First-principles data

In2Al3AsP4 [R3m, #160] | DFT-r2SCAN | directionally averaged hole effective mass (harmonic mean) 0.297 m₀